Calculated properties

clean (110) surface of AlSb, reaction AsH2C(CH3)3(g) → AsHC(CH3)3* + H* (dissociative adsorption; AsHC(CH3)3 goes to the Al atom and H to the Sb atom) at two bonded surface atoms (bare Al and bare Sb), surface supercell of 1.61 nm²
functional: r2SCAN+rVV10
As-Al distance at the transition state (a bond that the reaction forms): 2.48 Å
H-Sb distance at the transition state (a bond that the reaction forms): 1.90 Å
As-H distance at the transition state (a bond that the reaction breaks): 1.97 Å
lower bound on the transition state's imaginary frequency: 583 cm-1